Relaxed structures from a DFT study of interstitial N at the threading edge (a-type) dislocation in GaN (P63mc)

They can include metastable forms and reference structures, such as a clean host or a free molecule. Learned potentials proposed many of the starting structures, and made any amorphous part.

The defect in the dipole's cell (Ga340N341, charge -1), relaxed in r2SCAN:
681
Lattice="27.1075 0 -0.0001 1.6682 27.6389 -0.0003 0 0 10.3674" pbc="T T T"
Ga 19.446 0.133 0
Ga 22.793 0.154 0.002
Ga 16.069 0.295 0.002
Ga 26.215 0.359 0.007
Ga 12.662 0.529 0.002
Ga 2.519 0.552 0.007
Ga 5.914 0.707 0.005
Ga 9.274 0.702 0.004
Ga 17.826 2.923 -0.001
Ga 21.127 2.873 0.001
Ga 24.443 2.932 0.001
Ga 0.716 3.098 0.003
Ga 14.475 3.081 0
Ga 4.138 3.298 0.004
Ga 11.064 3.303 0.001
Ga 7.604 3.47 0.004
Ga 22.763 5.625 -0.001
Ga 21.158 8.388 -0.001
Ga 24.285 8.416 0
Ga 27.392 8.53 0.002
Ga 14.958 8.572 -0.001
Ga 3.322 8.734 0.002
Ga 25.753 11.269 0.001
Ga 1.657 11.457 0.001
Ga 27.207 14.188 0
Ga 3.071 14.448 0.001
Ga 6.104 14.611 0.001
Ga 9.173 14.626 -0.001
Ga 25.659 16.904 -0.001
Ga 1.523 17.165 0.002
Ga 4.561 17.334 0.005
Ga 7.638 17.402 0.003
Ga 10.718 17.366 0.002
Ga 24.062 19.605 -0.001
Ga 26.998 19.878 0.002
Ga 2.955 20.052 0.007
Ga 6.067 20.149 0.006
Ga 12.311 20.103 0.001
Ga 9.196 20.166 0.004
Ga 24.988 22.486 0.014
Ga 28.26 22.707 0.011
Ga 4.387 22.847 0.006
Ga 7.614 22.912 0.004
Ga 10.832 22.895 0.002
Ga 22.784 24.95 0.002
Ga 26.295 25.256 0.009
Ga 2.59 25.457 0.007
Ga 5.939 25.598 0.005
Ga 9.248 25.641 0.003
Ga 12.554 25.573 0
N 21.158 8.393 1.949
N 24.286 8.422 1.95
N 18.038 8.451 1.949
N 27.396 8.54 1.95
N 14.951 8.588 1.948
N 3.329 8.752 1.942
N 11.933 8.794 1.938
N 6.156 9.156 1.894
N 9.115 9.185 1.89
N 19.645 11.219 1.938
N 22.7 11.193 1.939
N 25.746 11.283 1.942
N 16.618 11.353 1.941
N 1.647 11.477 1.942
N 13.623 11.542 1.939
N 4.581 11.783 1.928
N 10.69 11.818 1.925
N 7.633 11.921 1.922
N 21.18 13.984 1.924
N 24.195 14.028 1.93
N 18.187 14.12 1.931
N 27.191 14.208 1.938
N 15.198 14.303 1.936
N 3.052 14.469 1.939
N 12.223 14.52 1.936
N 6.095 14.626 1.936
N 9.178 14.641 1.935
N 22.667 16.76 1.896
N 19.741 16.882 1.91
N 25.65 16.924 1.931
N 16.758 17.062 1.928
N 1.513 17.184 1.942
N 4.554 17.348 1.944
N 13.767 17.253 1.938
N 7.637 17.411 1.944
N 10.721 17.379 1.942
N 24.073 19.611 1.917
N 18.364 19.797 1.907
N 21.261 19.768 1.891
N 27.005 19.891 1.94
N 15.373 19.983 1.935
N 2.956 20.059 1.949
N 12.306 20.111 1.945
N 6.067 20.153 1.95
N 9.194 20.17 1.949
N 17.269 22.62 1.943
N 19.448 0.11 1.972
N 22.789 0.126 1.974
N 16.074 0.262 1.969
N 26.215 0.324 1.97
N 2.519 0.519 1.969
N 12.662 0.499 1.967
N 5.914 0.686 1.974
N 9.272 0.683 1.973
N 17.827 2.904 1.965
N 21.125 2.856 1.966
N 24.441 2.908 1.967
N 0.717 3.066 1.968
N 14.476 3.053 1.967
N 4.138 3.265 1.972
N 11.063 3.271 1.971
N 7.603 3.461 1.985
N 19.52 5.624 1.959
N 22.763 5.617 1.96
N 16.265 5.709 1.961
N 26.034 5.69 1.963
N 2.258 5.85 1.967
N 12.957 5.872 1.965
N 5.681 6.12 1.978
N 9.54 6.151 1.976
N 20.594 22.16 1.96
N 24.954 22.47 1.969
N 28.243 22.692 1.963
N 4.382 22.835 1.959
N 14.045 22.792 1.952
N 7.612 22.904 1.958
N 10.83 22.889 1.956
N 22.783 24.921 1.984
N 19.331 25.07 1.965
N 26.299 25.219 1.972
N 2.592 25.426 1.967
N 15.896 25.377 1.96
N 5.938 25.577 1.966
N 9.246 25.625 1.965
N 12.551 25.556 1.963
Ga 22.648 18.552 2.537
Ga 19.776 18.708 2.549
N 21.501 21.094 2.533
Ga 19.467 1.972 2.593
Ga 22.785 1.987 2.594
Ga 16.123 2.112 2.592
Ga 26.165 2.157 2.598
Ga 12.726 2.336 2.597
Ga 2.465 2.352 2.601
Ga 5.898 2.54 2.603
Ga 9.304 2.538 2.602
Ga 21.138 4.704 2.593
Ga 17.873 4.752 2.592
Ga 24.411 4.754 2.594
Ga 0.628 4.899 2.597
Ga 14.573 4.894 2.592
Ga 4.024 5.095 2.602
Ga 11.187 5.107 2.599
Ga 7.598 5.32 2.64
Ga 19.58 7.469 2.593
Ga 22.73 7.461 2.594
Ga 25.881 7.531 2.595
Ga 16.446 7.552 2.593
Ga 1.895 7.673 2.598
Ga 13.352 7.698 2.595
Ga 4.926 7.88 2.599
Ga 10.342 7.907 2.595
Ga 21.165 10.233 2.591
Ga 18.093 10.293 2.591
Ga 24.249 10.261 2.593
Ga 15.057 10.434 2.591
Ga 27.31 10.382 2.595
Ga 3.217 10.591 2.593
Ga 12.06 10.635 2.59
Ga 6.138 10.948 2.592
Ga 9.14 10.97 2.59
Ga 22.699 13.023 2.585
Ga 19.649 13.052 2.584
Ga 25.742 13.119 2.589
Ga 16.64 13.197 2.585
Ga 1.642 13.317 2.592
Ga 13.647 13.386 2.588
Ga 4.611 13.595 2.595
Ga 10.673 13.628 2.592
Ga 7.64 13.718 2.594
Ga 21.175 15.801 2.574
Ga 24.202 15.851 2.576
Ga 18.197 15.96 2.572
Ga 27.202 16.043 2.591
Ga 15.211 16.146 2.584
Ga 3.073 16.297 2.595
Ga 12.215 16.347 2.591
Ga 6.109 16.444 2.596
Ga 9.173 16.459 2.594
Ga 25.608 18.75 2.591
Ga 16.822 18.899 2.578
Ga 1.469 19.02 2.595
Ga 13.809 19.088 2.588
Ga 4.532 19.176 2.596
Ga 7.635 19.239 2.595
Ga 10.737 19.207 2.593
Ga 18.786 21.574 2.56
Ga 26.677 21.696 2.594
Ga 15.608 21.804 2.578
Ga 2.797 21.883 2.594
Ga 12.413 21.941 2.588
Ga 6.013 21.983 2.594
Ga 9.217 22.002 2.592
Ga 20.992 24.06 2.575
Ga 24.637 24.264 2.605
Ga 17.527 24.421 2.585
Ga 28.054 24.507 2.597
Ga 14.18 24.619 2.588
Ga 4.298 24.664 2.595
Ga 7.601 24.739 2.594
Ga 10.882 24.724 2.592
Ga 22.779 26.823 2.594
Ga 19.401 26.94 2.583
Ga 26.216 27.048 2.598
Ga 15.983 27.205 2.592
Ga 2.523 27.253 2.598
Ga 5.914 27.416 2.597
Ga 12.6 27.395 2.594
Ga 9.259 27.469 2.596
Ga 7.643 8.441 2.72
Ga 23.523 21.31 2.686
N 22.695 18.478 4.449
N 16.454 7.545 4.539
N 19.582 7.466 4.541
N 22.73 7.46 4.542
N 25.876 7.529 4.541
N 1.88 7.664 4.537
N 13.372 7.685 4.534
N 4.895 7.856 4.527
N 10.38 7.88 4.524
N 7.648 8.149 4.514
N 21.165 10.218 4.534
N 24.255 10.245 4.535
N 18.087 10.275 4.533
N 15.05 10.411 4.533
N 27.321 10.361 4.535
N 3.23 10.569 4.532
N 12.052 10.614 4.529
N 6.156 10.904 4.51
N 9.127 10.929 4.507
N 19.64 13.025 4.522
N 22.706 12.997 4.523
N 25.764 13.088 4.527
N 16.621 13.166 4.526
N 1.666 13.29 4.532
N 13.63 13.361 4.53
N 4.632 13.568 4.526
N 10.658 13.604 4.524
N 7.643 13.696 4.521
N 21.176 15.762 4.505
N 24.232 15.804 4.509
N 18.171 15.914 4.51
N 27.23 16.012 4.529
N 15.195 16.122 4.527
N 3.094 16.274 4.533
N 12.201 16.326 4.531
N 6.119 16.427 4.532
N 9.169 16.442 4.531
N 19.758 18.632 4.468
N 25.639 18.711 4.518
N 16.829 18.88 4.52
N 1.487 18.999 4.538
N 13.808 19.071 4.533
N 4.542 19.164 4.541
N 7.638 19.23 4.54
N 10.736 19.196 4.538
N 18.824 21.585 4.517
N 15.619 21.802 4.538
N 12.417 21.941 4.545
N 6.019 21.987 4.549
N 9.22 22.004 4.548
N 20.995 24.163 4.539
N 19.467 2.003 4.56
N 22.792 2.018 4.56
N 16.116 2.152 4.556
N 26.169 2.194 4.559
N 2.468 2.388 4.563
N 12.723 2.37 4.561
N 5.901 2.565 4.572
N 9.302 2.562 4.571
N 21.14 4.72 4.552
N 17.875 4.769 4.552
N 24.412 4.773 4.553
N 0.625 4.924 4.555
N 14.576 4.917 4.553
N 4.021 5.124 4.564
N 11.191 5.133 4.562
N 7.602 5.331 4.597
N 23.609 21.343 4.578
N 26.719 21.705 4.55
N 2.812 21.887 4.551
N 24.638 24.324 4.571
N 17.534 24.459 4.552
N 28.057 24.541 4.562
N 14.181 24.638 4.552
N 4.301 24.687 4.558
N 10.883 24.738 4.554
N 7.603 24.755 4.556
N 22.786 26.866 4.57
N 19.389 27.009 4.552
N 26.222 27.095 4.562
N 15.979 27.243 4.557
N 2.527 27.292 4.561
N 5.918 27.444 4.562
N 12.597 27.421 4.56
N 9.26 27.49 4.562
Ga 19.448 0.143 5.185
Ga 22.797 0.16 5.186
Ga 16.063 0.31 5.185
Ga 26.216 0.359 5.19
Ga 12.662 0.528 5.187
Ga 2.519 0.551 5.19
Ga 5.915 0.706 5.189
Ga 9.274 0.701 5.188
Ga 17.825 2.927 5.183
Ga 21.128 2.875 5.184
Ga 24.444 2.934 5.185
Ga 0.716 3.097 5.187
Ga 14.474 3.085 5.183
Ga 4.138 3.298 5.187
Ga 11.064 3.303 5.184
Ga 7.604 3.47 5.188
Ga 19.522 5.631 5.182
Ga 22.763 5.626 5.182
Ga 16.27 5.717 5.179
Ga 26.03 5.703 5.182
Ga 2.251 5.864 5.179
Ga 12.963 5.883 5.175
Ga 5.683 6.145 5.176
Ga 9.537 6.18 5.172
Ga 18.04 8.442 5.182
Ga 21.158 8.388 5.183
Ga 24.285 8.415 5.184
Ga 27.393 8.529 5.185
Ga 14.957 8.572 5.182
Ga 3.322 8.733 5.186
Ga 11.944 8.774 5.182
Ga 6.19 9.101 5.165
Ga 9.089 9.13 5.162
Ga 19.641 11.204 5.181
Ga 22.702 11.178 5.182
Ga 16.61 11.332 5.18
Ga 25.756 11.265 5.184
Ga 1.657 11.457 5.184
Ga 13.617 11.521 5.18
Ga 4.603 11.756 5.18
Ga 10.673 11.792 5.178
Ga 7.635 11.898 5.178
Ga 21.179 13.96 5.176
Ga 24.211 13.999 5.179
Ga 18.173 14.091 5.175
Ga 27.208 14.187 5.182
Ga 15.188 14.283 5.178
Ga 3.072 14.448 5.184
Ga 12.21 14.499 5.182
Ga 6.104 14.611 5.184
Ga 9.173 14.626 5.183
Ga 22.695 16.71 5.172
Ga 19.72 16.817 5.17
Ga 25.662 16.905 5.178
Ga 16.757 17.043 5.175
Ga 1.525 17.165 5.185
Ga 13.762 17.235 5.182
Ga 4.562 17.335 5.188
Ga 7.639 17.402 5.187
Ga 10.718 17.366 5.185
Ga 24.067 19.616 5.152
Ga 18.411 19.776 5.182
Ga 26.998 19.878 5.187
Ga 15.394 19.967 5.182
Ga 2.955 20.052 5.19
Ga 6.068 20.149 5.189
Ga 12.315 20.102 5.186
Ga 9.198 20.166 5.187
Ga 24.969 22.475 5.172
Ga 17.29 22.626 5.187
Ga 28.247 22.703 5.182
Ga 4.383 22.846 5.188
Ga 14.062 22.794 5.182
Ga 7.615 22.911 5.187
Ga 10.838 22.894 5.185
Ga 22.805 24.974 5.199
Ga 19.303 25.173 5.2
Ga 26.293 25.255 5.195
Ga 15.9 25.402 5.186
Ga 2.588 25.455 5.191
Ga 5.938 25.597 5.189
Ga 9.249 25.64 5.187
Ga 12.556 25.571 5.185
Ga 21.289 19.404 5.257
Ga 20.452 22.432 5.257
N 17.825 2.912 7.15
N 21.128 2.863 7.149
N 14.469 3.065 7.149
N 19.52 5.626 7.143
N 22.764 5.618 7.143
N 16.264 5.711 7.145
N 26.035 5.69 7.146
N 12.953 5.876 7.149
N 18.038 8.45 7.132
N 21.158 8.392 7.133
N 24.287 8.42 7.134
N 27.398 8.538 7.133
N 14.949 8.587 7.131
N 3.329 8.751 7.126
N 11.932 8.796 7.122
N 6.156 9.156 7.078
N 9.114 9.185 7.074
N 19.644 11.214 7.122
N 22.701 11.187 7.123
N 16.614 11.347 7.124
N 25.75 11.275 7.125
N 1.649 11.473 7.125
N 13.622 11.542 7.123
N 4.582 11.782 7.111
N 10.689 11.819 7.108
N 7.633 11.921 7.105
N 21.181 13.971 7.108
N 24.206 14.008 7.113
N 18.178 14.103 7.113
N 27.197 14.2 7.121
N 15.197 14.303 7.12
N 3.055 14.468 7.122
N 12.222 14.52 7.119
N 6.096 14.626 7.12
N 9.178 14.641 7.119
N 22.697 16.717 7.092
N 19.714 16.832 7.095
N 25.663 16.905 7.111
N 16.757 17.061 7.114
N 1.519 17.182 7.126
N 4.557 17.347 7.127
N 13.765 17.254 7.121
N 7.638 17.411 7.127
N 10.721 17.379 7.125
N 21.275 19.552 7.072
N 24.106 19.553 7.069
N 18.379 19.803 7.1
N 27.019 19.891 7.129
N 15.375 19.984 7.12
N 2.965 20.061 7.132
N 12.307 20.111 7.128
N 6.071 20.153 7.133
N 9.196 20.17 7.132
N 20.441 22.441 7.093
N 25.044 22.504 7.124
N 17.259 22.621 7.125
N 28.274 22.702 7.136
N 4.392 22.838 7.141
N 14.043 22.792 7.133
N 7.615 22.905 7.141
N 10.83 22.889 7.138
N 2.596 25.431 7.15
N 15.888 25.385 7.144
N 5.94 25.578 7.149
N 9.246 25.625 7.149
N 12.549 25.557 7.146
N 19.448 0.129 7.156
N 22.793 0.136 7.158
N 16.056 0.297 7.151
N 26.218 0.327 7.153
N 2.52 0.521 7.153
N 12.658 0.504 7.151
N 5.914 0.687 7.157
N 9.271 0.684 7.156
N 24.443 2.911 7.151
N 0.718 3.067 7.151
N 4.139 3.265 7.156
N 11.061 3.273 7.154
N 7.602 3.461 7.169
N 2.259 5.85 7.15
N 5.682 6.12 7.162
N 9.539 6.152 7.16
N 22.792 24.949 7.174
N 19.288 25.178 7.16
N 26.305 25.228 7.158
Ga 19.469 1.984 7.778
Ga 22.787 1.993 7.779
Ga 16.114 2.132 7.779
Ga 26.166 2.16 7.782
Ga 12.723 2.34 7.781
Ga 2.466 2.353 7.784
Ga 5.899 2.54 7.787
Ga 9.303 2.539 7.785
Ga 21.139 4.708 7.777
Ga 17.873 4.757 7.776
Ga 24.412 4.756 7.778
Ga 0.629 4.899 7.78
Ga 14.569 4.901 7.777
Ga 4.024 5.095 7.786
Ga 11.185 5.109 7.783
Ga 7.597 5.321 7.823
Ga 19.58 7.47 7.777
Ga 22.731 7.462 7.778
Ga 25.882 7.53 7.779
Ga 16.446 7.553 7.777
Ga 1.896 7.672 7.782
Ga 13.35 7.699 7.779
Ga 4.926 7.88 7.783
Ga 10.342 7.908 7.779
Ga 21.166 10.231 7.775
Ga 18.091 10.292 7.775
Ga 24.25 10.258 7.777
Ga 15.055 10.432 7.775
Ga 27.313 10.377 7.779
Ga 3.218 10.589 7.777
Ga 12.059 10.636 7.773
Ga 6.139 10.947 7.776
Ga 9.14 10.97 7.774
Ga 19.648 13.047 7.769
Ga 22.701 13.017 7.77
Ga 25.749 13.107 7.775
Ga 16.634 13.189 7.771
Ga 1.647 13.312 7.776
Ga 13.645 13.387 7.771
Ga 4.613 13.594 7.778
Ga 10.672 13.629 7.776
Ga 7.64 13.718 7.777
Ga 21.177 15.793 7.756
Ga 24.219 15.826 7.771
Ga 18.183 15.939 7.766
Ga 27.215 16.032 7.775
Ga 15.209 16.148 7.769
Ga 3.079 16.295 7.779
Ga 12.214 16.347 7.775
Ga 6.111 16.443 7.78
Ga 9.173 16.458 7.778
Ga 22.66 18.527 7.76
Ga 19.785 18.678 7.757
Ga 25.644 18.715 7.779
Ga 16.833 18.906 7.764
Ga 1.485 19.016 7.781
Ga 13.812 19.089 7.773
Ga 4.539 19.175 7.78
Ga 7.637 19.238 7.779
Ga 10.739 19.207 7.777
Ga 18.845 21.599 7.753
Ga 26.75 21.706 7.788
Ga 15.612 21.808 7.765
Ga 2.816 21.885 7.778
Ga 12.414 21.941 7.771
Ga 6.019 21.983 7.777
Ga 9.219 22.002 7.776
Ga 20.957 24.115 7.788
Ga 24.64 24.278 7.793
Ga 17.53 24.429 7.764
Ga 28.061 24.514 7.781
Ga 14.179 24.62 7.771
Ga 4.302 24.666 7.779
Ga 7.603 24.739 7.778
Ga 10.882 24.724 7.775
Ga 22.781 26.838 7.779
Ga 19.38 26.995 7.784
Ga 26.218 27.055 7.782
Ga 15.979 27.212 7.776
Ga 2.525 27.257 7.782
Ga 5.915 27.417 7.781
Ga 12.599 27.397 7.777
Ga 9.259 27.469 7.78
Ga 7.644 8.441 7.904
Ga 23.849 21.23 7.863
N 19.467 1.998 9.745
N 22.791 2.015 9.745
N 16.118 2.146 9.744
N 26.169 2.195 9.743
N 2.468 2.389 9.747
N 12.723 2.371 9.745
N 21.14 4.718 9.737
N 17.875 4.767 9.737
N 24.412 4.772 9.737
N 0.625 4.924 9.739
N 14.577 4.915 9.738
N 4.021 5.124 9.748
N 11.191 5.133 9.746
N 16.455 7.545 9.723
N 19.582 7.466 9.726
N 22.73 7.46 9.726
N 25.876 7.529 9.725
N 1.879 7.665 9.721
N 13.373 7.684 9.719
N 4.895 7.857 9.711
N 10.38 7.88 9.707
N 7.648 8.149 9.697
N 21.165 10.218 9.718
N 24.254 10.247 9.719
N 18.088 10.275 9.718
N 15.051 10.411 9.718
N 27.319 10.363 9.72
N 3.229 10.57 9.716
N 12.052 10.613 9.713
N 6.156 10.904 9.694
N 9.127 10.929 9.691
N 19.641 13.026 9.707
N 22.704 13.001 9.708
N 25.758 13.094 9.714
N 16.623 13.166 9.712
N 1.665 13.29 9.717
N 13.629 13.361 9.714
N 4.631 13.568 9.71
N 10.658 13.603 9.708
N 7.642 13.696 9.705
N 21.171 15.767 9.686
N 24.215 15.822 9.703
N 18.177 15.917 9.704
N 27.227 16.011 9.714
N 15.194 16.12 9.711
N 3.093 16.273 9.718
N 12.2 16.325 9.715
N 6.118 16.426 9.716
N 9.168 16.442 9.715
N 22.644 18.539 9.681
N 19.775 18.647 9.687
N 25.637 18.707 9.707
N 16.813 18.874 9.703
N 1.488 18.998 9.722
N 13.8 19.07 9.717
N 4.542 19.164 9.725
N 7.636 19.229 9.724
N 10.733 19.195 9.722
N 23.712 21.327 9.68
N 18.731 21.604 9.704
N 26.743 21.712 9.742
N 15.583 21.806 9.725
N 2.819 21.888 9.735
N 12.405 21.942 9.729
N 6.02 21.987 9.733
N 9.216 22.004 9.731
N 17.523 24.466 9.734
N 28.06 24.542 9.745
N 14.176 24.641 9.736
N 4.302 24.687 9.742
N 10.88 24.739 9.738
N 7.603 24.755 9.74
N 26.222 27.096 9.746
N 15.977 27.246 9.741
N 2.528 27.293 9.745
N 5.918 27.444 9.746
N 12.596 27.423 9.744
N 9.259 27.491 9.746
N 5.9 2.565 9.756
N 9.301 2.562 9.755
N 7.602 5.332 9.781
N 20.991 24.092 9.769
N 24.64 24.323 9.757
N 22.783 26.857 9.755
N 19.392 26.987 9.755
Ga 21.278 19.81 10.21
Ga 20.651 22.12 10.243
Ga 6.19 9.102 10.349
Ga 9.089 9.13 10.346
Ga 22.666 16.762 10.337
Ga 19.733 16.859 10.338
Ga 18.402 19.789 10.33
Ga 17.268 22.629 10.347
Ga 19.522 5.63 10.366
Ga 16.271 5.716 10.363
Ga 26.03 5.703 10.366
Ga 2.25 5.864 10.363
Ga 12.964 5.882 10.359
Ga 5.683 6.146 10.36
Ga 9.537 6.18 10.356
Ga 18.041 8.442 10.366
Ga 11.944 8.773 10.366
Ga 19.641 11.206 10.364
Ga 22.702 11.182 10.365
Ga 16.611 11.333 10.364
Ga 13.617 11.521 10.364
Ga 4.603 11.756 10.364
Ga 10.673 11.791 10.362
Ga 7.635 11.897 10.362
Ga 21.178 13.971 10.356
Ga 24.203 14.013 10.362
Ga 18.176 14.097 10.358
Ga 15.188 14.283 10.361
Ga 12.21 14.499 10.366
Ga 16.758 17.044 10.354
Ga 13.761 17.235 10.365
Ga 15.387 19.97 10.36
Ga 14.046 22.797 10.364
Ga 19.329 25.104 10.358
Ga 15.901 25.404 10.364
